DFT results

- tetragonal ScNa2Br4F (I4/m, No. 87): r2SCAN+rVV10 density 3.22 g/cm^3, formation energy with respect to competing phases 42 meV atom⁻¹, cohesive energy of the solid 3.88 eV per atom
- BiVO4 (Pbcn): r2SCAN+rVV10 density 6.85 g/cm^3, formation energy with respect to competing phases 14 meV atom⁻¹, cohesive energy of the solid 5.31 eV per atom [lab value: density 6.57 g/cm³ (pucherite)]